Task: estimate the PBEsol result for a neutral Ge interstitial in Ti4GeC2P (P-6m2) (32-atom cell, from the pure elements).
Answer: energy of formation 2.9 eV

Q: What does MS0 give for a neutral vacancy on the C sublattice (VC) in InZr4C2S (P-6m2) (vs. pure elements, 32 atoms/cell) (remark: doubtful: it includes the strain energy of another functional's geometry)?
A: The energy of formation is 3.2 eV.